{"compound": "Cl on S's site beside a vacancy of S in the same plane in free-standing monolayer 2H-MoS2", "method": "HSE06", "charge state with the lowest formation energy at midgap EF [e]": 0.00, "highest accessible stable charge state q [e]": 1, "minimum stable charge state [e]": -1}
{"compound": "C substituting for Se beside an empty Se site in the other Se sublayer of an unsupported 2H-WSe2 monolayer", "method": "HSE06", "charge state with the lowest formation energy at midgap EF [e]": 0.00, "highest accessible stable charge state q [e]": 0.00, "minimum stable charge state [e]": -1}